formula & symmetry & case & method & remark & result \\
\hline
Hf1 S2 Se2 Ta1 & C2/m & P$_\text{S}$, 1 in 12 & r2SCAN+SOC & doubtful: it includes the strain energy of another functional's geometry & substitution energy 1.4 eV \\
L12 PdCu3 & Pm-3m & Au substituting for Pd, 1 in 8 & hybrid DFT (HSE06) & - & substitution energy 0.2 eV \\
ZnCd3Hg4Te8 & Cm & - & hybrid DFT (HSE06) & - & calculated band gap 0.7 eV \\
La2SiO5 & P21/c & B substituting for Si, 1 in 4 & r2SCAN+D3(BJ)-ATM & - & substitution energy 4.0 eV \\
HfTiW$_{14}$ & Cmmm, no. 65 & neutral vacancy on the tungsten sublattice (V$_{W}$) (site 6 of 6), periodic cell with 32 atoms & DFT (r2SCAN) & - & density of states within about 0.4 eV of the Fermi level 0.538 states/eV per atom \\
SnGeO$_{3}$ & R-3, no. 148 & free-standing 2D crystal, 1L nanosheet & HISS & - & calculated smallest direct gap 5.352 eV; hole mass (harmonic mean over directions) 1.264 m_e \\
(110) Ca$_{4}$Al$_{2}$N surface & I4$_{1}$/amd, no. 141 & 8.5 Å thick & hybrid DFT (HSE06) & - & calculated band gap 0.0 eV \\
FeAlO4 & I41md & - & DFT (PBEsol) & not the ground state & volume 9 Å³ per atom \\
Cs$_{2}$NaMnH$_{6}$ & P-3m1, no. 164 & - & r2SCAN+rVV10 & - & largest spin moment on one atom 1.723 μB \\
GaPSe$_{3}$Te & P1, no. 1 & silicon-for-gallium substitution (Si$_{Ga}$), on 1 of 6 sublattice sites & PBEsol+D3 & doubtful: it includes the strain energy of another functional's geometry & substitution energy 1.1 eV \\
BaNbP$_{2}$O$_{8}$ & P-3m1, no. 164 & silicon-for-phosphorus substitution (Si$_{P}$), on 1 of 6 sublattice sites & OFR2 & - & density of states within about 0.4 eV of the Fermi level 0.336 states/eV per atom \\
Sc$_{3}$Ti$_{3}$Zn$_{7}$ & R3m, no. 160 & - & hybrid DFT (HSE06) & - & density of states within about 0.4 eV of the Fermi level 0.559 states/eV per atom; spin polarisation near the Fermi level -17.94 %; largest spin moment on one atom 1.695 μB \\
ZrSnSe$_{4}$ & Pmn2$_{1}$, no. 31 & free-standing 2D crystal, 1L nanosheet & optB88-vdW & - & cleavage energy 0.4 J/m² \\
InAlAsSb & P3m1 & (11-20) surface, 4.3 Å film & HLE16 & - & ionization energy 6.4 eV \\
TiSTe & R-3m, no. 166 & free-standing 2D crystal, 2 ML & MS-PBEl & - & density of states within about 0.2 eV of the Fermi level 0.439 states/eV per atom \\
Zr$_{4}$NiGe & I422, no. 97 & neutral interstitial carbon (C$_{i}$), periodic cell with 24 atoms & r2SCAN+SOC & - & density of states within about 0.4 eV of the Fermi level 0.951 states/eV per atom \\